According to PET-OMat-S (machine-learned potential), orthorhombic Au$_{3}$SnNb$_{8}$C$_{4}$ (Imm2) has a bulk modulus of 170 GPa.
According to DFT (PBEsol), cubic AuLa$_{2}$Ge (Fm-3m) has a bulk modulus of 69 GPa.
At the r2SCAN meta-GGA level, orthorhombic Ga$_{3}$Ir$_{3}$TiHf$_{2}$Ca$_{3}$ (Imm2) shows a bulk modulus of 132 GPa.
According to PET-OMat-S+D3(BJ) (machine-learned potential), monoclinic SnCdAg$_{2}$Te$_{3}$Se (Cm) has a bulk modulus of 41 GPa.
At the r2SCAN+D3(BJ) level, SiGe3S8 (I-42m) shows a bulk modulus of 35 GPa.
According to PET-OMat-S (machine-learned potential), Ca2NiC2 (P-3m1) has a bulk modulus of 75 GPa.
At the WC level, NaLi5Te2F2 (I4/mmm) shows a bulk modulus of 42 GPa.
At the PET-OMAD-S (machine-learned potential) level, monoclinic Zn$_{2}$Cd$_{2}$Se$_{3}$Te (C2) shows a bulk modulus of 53 GPa.
According to PET-OMat-S+D3(BJ) (machine-learned potential), monoclinic Ge$_{6}$SnSi$_{3}$C$_{6}$ (Pm) has a bulk modulus of 140 GPa.
According to PET-MAD-S 1.6 (machine-learned potential), monoclinic Lu$_{4}$YLaN$_{6}$ (C2) has a bulk modulus of 151 GPa.
At the SevenNet-l3i5 (machine-learned potential) level, Ru2CuAl3 (P4/nmm) shows a bulk modulus of 173 GPa.
At the Stillinger-Weber (force field) level, monoclinic Zn$_{3}$Cd$_{3}$TeS$_{3}$Se$_{2}$ (Cm) shows a bulk modulus of 68 GPa.
At the DFT (PBEsol) level, orthorhombic Al$_{10}$Pt$_{4}$NbTa (Cmmm) shows a bulk modulus of 149 GPa.
At the MACE-MPA-0 (machine-learned potential) level, monoclinic NiTi$_{2}$As (P2$_{1}$/m) shows a bulk modulus of 136 GPa.
At the PET-OMat-S+D3(BJ) (machine-learned potential) level, monoclinic Al$_{2}$GaIn$_{3}$N$_{6}$ (C2) shows a bulk modulus of 154 GPa.
At the EAM (force field) level, tetragonal AgFeZr$_{4}$ (P4/mcc) (remark: doubtful: it relaxed to a cell whose proportions differ from the given one's by over 8%) shows a bulk modulus of 111 GPa.
At the EAM (force field) level, tetragonal PtTi$_{2}$ (I4/mmm) shows a bulk modulus of 148 GPa.
According to MACE-MPA-0 (machine-learned potential), BaPb2S3 (P-3m1) has a bulk modulus of 44 GPa.
At the DFT (PBEsol) level, tetragonal Sr$_{4}$Ba$_{5}$ (I4/mmm) shows a bulk modulus of 11 GPa.
Measurements on Ti0.7Nb0.3 (alloy, β (bcc), Im-3m) find a bulk modulus of 118.7 GPa (single crystal, from single-crystal elastic constants). At the PET-OMat-S (machine-learned potential) level, monoclinic Nb$_{3}$Ti$_{7}$ (C2/m) shows a bulk modulus of 112 GPa.
According to DFT (PBEsol), Sn5BiSe6 (C2/m) has a bulk modulus of 54 GPa.
At the DFT (PBEsol) level, orthorhombic VCsSe$_{3}$ (C222$_{1}$) shows a bulk modulus of 21 GPa.
At the PET-OMat-S (machine-learned potential) level, tetragonal Cu$_{3}$Pt$_{4}$W (I4/mmm) shows a bulk modulus of 203 GPa.
According to PET-OMat-S (machine-learned potential), tetragonal ordered W$_{2.5}$Mo$_{0.5}$Al (P-4m2) has a bulk modulus of 239 GPa.